Simulation summary

## InGaZnO4 (amorphous, low density, 4.75 g/cm³), O atom (bonded to 1 In and 3 Zn; 3.86 Å from the defect) at interstitial H (charge -1; as a hydroxyl; nearest metals Zn at 2.4 Å, In at 2.5 Å, Zn at 2.5 Å, Zn at 2.9 Å and Ga at 3.1 Å)
r2SCAN meta-GGA results
remark: such values missed their lab check; a learned potential made the glass; metals trap two of the electrons, and in HSE06 such forms are almost never as stable as charge +1
quadrupole coupling C_Q of ¹⁷O: -3.63 MHz
field-gradient asymmetry η: 0.62